Computed values

HSE06 ΔSCF on r2SCAN+rVV10 geometries predicts that a Mg atom (in C5H5Mg; bonded to 5 C, and to 2 O of the surface) of the adsorbed product of the step O-H* + MgCp2 → O-Mg(C5H5)* + CpH on hydroxylated bixbyite In2O3(111), with 3.4 bridging OH per nm² (coverage 0.56 per nm²) (remark: its lab check passed, but had no case like this; its calibration, in a metal, may not carry over; the product may have lower forms) has a core-level Mg 2p3/2 binding energy (from the vacuum level of the adsorbate-free surface, calibrated to one measured line) of 54.68 eV.
PBEsol ΔSCF on r2SCAN+rVV10 geometries gives a surface Mg atom (bonded to 5 O, and to Si of the adsorbate; 0.1 Å above the adsorbate-free surface's top heavy atom) beside the adsorbed product of the step Si2Cl6 → SiCl3* + SiCl3* (SiCl3 = trichlorosilyl) on bare MgO(100) (coverage 0.71 per nm²) (remark: its lab check passed, but had no case like this; its calibration, in a metal, may not carry over; the product may have lower forms) a core-level Mg 2p3/2 binding energy (from the vacuum level of the adsorbate-free surface, calibrated to one measured line) of 53.58 eV.
PBEsol ΔSCF on r2SCAN+rVV10 geometries predicts that a Mg atom (in C5H5Mg; bonded to 5 C, and to 2 Ge of the surface) of the adsorbed product of the step MgCp2 → Mg(C5H5)* + C5H5* on bare Ge(100), with buckled dimers (p(2×2)) (coverage 0.78 per nm²) (remark: its lab check passed, but had no case like this; its calibration, in a metal, may not carry over; the product may have lower forms) has a core-level Mg 2p3/2 binding energy (from the vacuum level of the adsorbate-free surface, calibrated to one measured line) of 54.81 eV.
r2SCAN ΔSCF on r2SCAN+rVV10 geometries gives a Mg atom (in C5H5Mg; bonded to 3 C, and to 2 N of the surface) of the adsorbed product of the step N-H* + MgCp2 → N-Mg(C5H5)* + CpH on AlN(10-10) with one NH2 on each surface Al atom and one H on each surface N atom (1.08 nm⁻² coverage) (remark: its lab check passed, but had no case like this; its calibration, in a metal, may not carry over; the product may have lower forms) a core-level Mg 2p3/2 binding energy (from the vacuum level of the adsorbate-free surface, calibrated to one measured line) of 54.91 eV.